DFT results

CsAgO [I4/mmm] by r2SCAN+rVV10 → cesium 5p occupation number per atom 5.9, cesium 5p band centre (filled states only, valence band top at zero) -8.14 eV, silver 4d occupation number per atom 9.7, silver 4d band centre (filled states only, valence band top at zero) -3.46 eV, oxygen 2p occupation number per atom 5.2, oxygen 2p band centre (filled states only, valence band top at zero) -2.11 eV